DFT results

Crystal  System  Theory  Remark  Core-level O 1s binding-energy shift (relative to its element's mean in the defect-free film) [eV]
amorphous InGaZnO₄ quenched at 3 K/ps  O atom (neighbours Ga at 1.82 Å (which has 4 O), Ga at 1.83 Å (4 O), Zn at 2.00 Å (4 O)), defect-free, melt-quenched sample 7  HSE06 ΔSCF on r2SCAN geometries  not checked against measurements; a learned potential made the glass  0.52